Calculated properties

Lu2O2Se (space group P-3m1), (11-20) facet, 5.6 Å film / r²SCAN / theoretical direct band gap 2.039 eV
β-GaAgO2, (100) facet, 8.2 Å film / HSE / theoretical direct band gap 1.980 eV [experiment: bulk GaAgO2 (β, Pna21): band gap = 2.1 eV]
Zn2SrF6 (space group P-31m), (11-20) facet, 5.3 Å film / HISS / theoretical direct band gap 7.998 eV
CaCs2I4 (space group I4/mmm), (100) facet, 6.0 Å film / HSE / theoretical direct band gap 5.000 eV